Formula	System	Theory	Remark	²H quadrupolar coupling constant (C_Q) [MHz]	η_Q
amorphous InGaZnO4	H atom (neighbours Ga at 1.65 Å (which has 4 O), Zn at 1.70 Å (4 O); nearest O at 2.36 and 2.51 Å) at interstitial H (charge -1; as H on metal; nearest metals Ga at 1.7 Å, Zn at 1.7 Å, Zn at 2.8 Å, Ga at 3.1 Å and Zn at 3.2 Å)	LAK on r2SCAN geometries	such values missed their lab check, which had only other elements; a learned potential made the glass; usually not the lowest form at this charge	0.076	0.28